Calculated properties

compound, symmetry, system, method, remark, γ_us (normal relaxation only) [mJ/m²], "fractional slip displacement at the energy maximum, relaxed only along the plane normal", "maximum restoring stress, relaxation along the plane normal only [GPa]", "generalised stacking fault energy at complete slip, with relaxation restricted to the normal direction [mJ/m²]"
Rh, Fm-3m, "shear displacement of 1/6[11-2] across the (111) slip plane, 2% in-plane biaxial compression", r2SCAN, not checked against measurements, 492, 0.57, 9.26, 261